Simulation summary

compound & theory & remark & result \\
\hline
film of monoclinic Cu$_{2}$SiS$_{3}$(010) on 1:2 ordered perovskite Ba$_{3}$MgNb$_{2}$O$_{9}$(11$\bar{2}$0) & r²SCAN+rVV10 & - & work of separation 1.06 J m-2; smallest cross-interface atomic separation 1.64 Å; interface dipole 2.14 eV \\
I4/mmm Pa(101) on C2/m CuAl(10-1) & r²SCAN+rVV10 & - & work of separation 3.10 J m-2; smallest cross-interface atomic separation 2.82 Å; junction contact potential -0.85 eV \\
B1 NdSb(100) contact to rhombohedral MoS$_{2}$(0001) & r²SCAN+rVV10 with HSE06 band edges & this method failed a lab check: a barrier's change between two metals on one substrate; 4f levels left out & Schottky barrier to the conduction band 0.30 eV; Schottky barrier to the valence band 1.11 eV \\
film of cubic Co$_{2}$MnSi(111) on orthorhombic AgCuS(100) & r²SCAN+rVV10 & this method failed a lab check: work of separation & work of separation 2.64 J m-2 \\
B1 ErAs(100) contact to tetragonal AlInP$_{2}$(001) [zincblende (100)] & r²SCAN+rVV10 with HSE06 band edges & this method failed a lab check: a barrier's change between two metals on one substrate; 4f levels left out & Schottky barrier to the conduction band 1.53 eV; Schottky barrier to the valence band 0.66 eV \\
ZnS0.0625Se0.9375/AlAs on Ge(110) & HSE06 + spin-orbit coupling & - & VBM of ZnS$_{0.0625}$Se$_{0.9375}$ relative to AlAs -0.541 eV; computed energy gap of ZnS$_{0.0625}$Se$_{0.9375}$ 2.328 eV; computed energy gap of AlAs 1.967 eV \\
TiPt8 on GaAs(110) & DFT (r2SCAN) & - & interfacial energy γ 0.32 J m-2 \\
I4/mcm TiSb2(110) on P63mc AlN(11-20) & r²SCAN+rVV10 & - & smallest cross-interface atomic separation 1.98 Å; interface dipole 0.78 eV \\
TiN(001)–olivine-structured Mg$_{2}$SiO$_{4}$(100) interface & r²SCAN+rVV10 & - & interfacial separation 2.10 Å \\
tetragonal CuInSe$_{2}$(101)/tetragonal CdSnP$_{2}$(101) stack, fit 2 & r²SCAN+rVV10 & this method missed its lab check & VBM of CuInSe$_{2}$ relative to CdSnP$_{2}$ 0.00 eV; CBM of CuInSe$_{2}$ relative to CdSnP$_{2}$ -0.82 eV \\
I41/amd Sn(100) on F-43m ZnSe(110) & r²SCAN+rVV10 & - & smallest cross-interface atomic separation 2.77 Å; interface dipole -0.70 eV \\
VCoSi on ZnO(0001) & DFT (r2SCAN) & - & interfacial energy γ 0.57 J m-2 \\
Er$_{3}$Si$_{5}$ contact on AlN(000$\bar{1}$) & DFT (r2SCAN) & - & interfacial energy γ 1.26 J m-2 \\
a-Zr$_{0.8}$Sr$_{0.2}$O$_{1.1}$N$_{0.47}$/GaN insulator-semiconductor interface & dielectric-dependent PBE0 & a learned potential made the glass & computed energy gap of the insulator 4.006 eV \\
cubic InAs(110)/chalcopyrite CuAlTe$_{2}$(110) stack & r²SCAN+rVV10 with HSE06 band edges & this method missed its lab check & CBM of InAs relative to CuAlTe$_{2}$ -1.73 eV \\
MoSSe/PtSeTe bilayer & HSE06 with r²SCAN's spin-orbit shift & - & computed energy gap of PtSeTe 1.131 eV; computed energy gap of MoSSe 1.938 eV \\
I4/mmm Sr4P2O(001) on P3121 GeO2(10-11) & r²SCAN+rVV10 with HSE06 band edges & - & VBM of Sr$_{4}$P$_{2}$O relative to GeO$_{2}$ 4.12 eV; CBM of Sr$_{4}$P$_{2}$O relative to GeO$_{2}$ 0.60 eV \\
film of orthorhombic Ag$_{3}$Sn(001) on zircon-type ZrSiO$_{4}$(110) & r²SCAN+rVV10 & - & smallest cross-interface atomic separation 2.29 Å; interface dipole -0.18 eV \\
hexagonal BN(0001)/C54 RuAl$_{2}$(111) stack & r²SCAN+rVV10 with HSE06 band edges & - & VBM of BN relative to RuAl$_{2}$ -3.70 eV; CBM of BN relative to RuAl$_{2}$ 1.22 eV \\
Nb$_{3}$Sn contact on Si(100) & DFT (r2SCAN) & - & interfacial energy γ 0.49 J m-2 \\
amorphous B0.6Dy0.4O0.91N0.39 on 4H-SiC & r²SCAN with hybrid band edges & a learned potential made the glass; this method failed a lab check: barrier for electrons; 4f levels left out & conduction-edge offset (B$_{0.6}$Dy$_{0.4}$O$_{0.91}$N$_{0.39}$ relative to 4H-SiC) 1.079 eV \\
film of tetragonal FePd(001) on orthorhombic FeP$_{2}$(101) & r²SCAN+rVV10 & this method failed a lab check: work of separation & work of separation 4.17 J m-2 \\
LaRu$_{2}$ contact on 4H-SiC(0001) & DFT (r2SCAN) & - & interfacial energy γ 0.82 J m-2 \\
film of monoclinic ZnSiO$_{3}$(110) on cubic BP(110) & r²SCAN+rVV10 & - & work of separation 1.26 J m-2; smallest cross-interface atomic separation 1.46 Å; interface dipole 0.79 eV \\
hexagonal WS$_{2}$(0001)/trigonal SnS$_{2}$(0001) stack & r²SCAN+rVV10 with HSE06 band edges & - & VBM of WS$_{2}$ relative to SnS$_{2}$ 1.82 eV; CBM of WS$_{2}$ relative to SnS$_{2}$ 1.04 eV \\
amorphous Ta0.6Nb0.4O2.5 on 4H-SiC & r²SCAN with hybrid band edges & a learned potential made the glass; this method failed a lab check: barrier for electrons & conduction-edge offset (Ta$_{0.6}$Nb$_{0.4}$O$_{2.5}$ relative to 4H-SiC) 0.204 eV \\
film of rhombohedral Ni$_{3}$Se$_{2}$(01$\bar{1}$2) on ferroelectric orthorhombic HfO$_{2}$(110) & r²SCAN+rVV10 & - & smallest cross-interface atomic separation 1.89 Å; interface dipole 0.54 eV \\
W3Mo on amorphous SiO2 & r²SCAN with HSE06 band edges & a learned potential made the glass; doubtful & Schottky barrier to the valence band 5.105 eV \\
largely disordered Al/a-HfO$_{2}$ gate stack, interfacial oxygen 7 nm⁻² & DFT (r2SCAN) & a learned potential made the glass; this method failed its lab check & effective work function 3.437 eV \\
LuSi contact on c-BN(110) & DFT (r2SCAN) & - & interfacial energy γ 2.69 J m-2 \\
orthorhombic Sb$_{2}$Se$_{3}$(100)/cubic AlAs(110) stack & r²SCAN+rVV10 with HSE06 band edges & - & VBM of Sb$_{2}$Se$_{3}$ relative to AlAs -0.43 eV; CBM of Sb$_{2}$Se$_{3}$ relative to AlAs -1.07 eV \\
film of orthorhombic InGaN$_{2}$(010) [wurtzite (10-10)] on orthorhombic ZnSiN$_{2}$(010) & r²SCAN+rVV10 & - & work of separation 2.38 J m-2; smallest cross-interface atomic separation 1.79 Å; interface dipole -0.43 eV \\